Computed values

gaseous InEt(hmds), name: (bis(trimethylsilyl)amido)(ethyl)indium by ωB97M-V//ωB97X-D3(BJ) → In 5p character of the vertically ionized orbital 31 %, In 5s character of the vertically ionized orbital 26 %, C 2p character of the vertically ionized orbital 20 %, N 2p character of the vertically ionized orbital 11 %, fraction of the vertically ionized orbital outside the occupied free-atom shells 5 %, root-mean-square radius of the orbital emptied on vertical ionisation 2.2 Å